Formula & Symmetry & System & Theory & Remark & Result & measured \\
\hline
Fe2Cu & Fmmm & - & r²SCAN & the magnetic order is undecided & magnetic moment 0.00 μ_B/atom & - \\
Be4Al2O7 & C2221 & - & r²SCAN & - & formation energy from the elements -2.92 eV atom⁻¹ & - \\
SrNd3Os4Si12 & Imm2 & - & r²SCAN & 4f levels left out & computed E_gap 0.00 eV & - \\
La3Ni4Br & R-3m & - & r²SCAN & - & formation energy from the elements -0.66 eV atom⁻¹ & - \\
copper metaborate(213) surface & I-4 & - & r2SCAN+U & may be polar & γ_surf 1.10 J/m² & - \\
Ta16CuGe4C8Se8 & P6_3/mmc & - & r²SCAN & - & ρ_calc 11.33 g/cm3; energy relative to competing phases 25 meV atom⁻¹; cohesive energy of the solid 6.85 eV atom⁻¹; electronic DOS g(E_F) 0.26 per eV per atom & - \\
GaAlO3 & Pna2_1 & - & r²SCAN & - & B_0 243 GPa & - \\
orthorhombic praseodymium chromite & - & - & r2SCAN+U & - & formation energy from the elements -3.13 eV atom⁻¹ & - \\
Mg4NiV3P16O48 & P-1 & - & r2SCAN+U & - & cell volume per atom 12.0 Å3/atom & - \\
rubidium indium diselenide & I-42d & - & HSE06 & - & computed minimum direct band gap 2.21 eV; bandgap calculated with spin–orbit coupling (SOC) 2.17 eV & - \\
B6O3N4 & P31m & - & DD-RSH-CAM & - & computed E_gap 7.30 eV & - \\
Zn2AlO2(BO3) & Pbam & (001)-oriented surface & r²SCAN & - & γ_surf 0.94 J/m² & - \\
AgZn2RhO4 & P-3m1 & - & HSE06 & - & computed E_gap 2.12 eV & - \\
RbNb5O13 & Pbcm & - & r²SCAN & - & formation energy from the elements -2.88 eV atom⁻¹ & - \\
SrO & P-3m1 & - & r²SCAN & - & ρ_calc 5.02 g/cm3; energy relative to competing phases 20 meV atom⁻¹; cohesive energy of the solid 5.27 eV atom⁻¹ & SrO (Fm-3m): cohesive energy 1002 kJ/mol (atomization energy of the solid, per formula unit); SrO (cubic, Fm-3m): density 5.1 g/cm³ (298 K) \\
BeSiAs2 & P-4m2 & - & HSE06 & - & formation energy from the elements -0.29 eV atom⁻¹ & - \\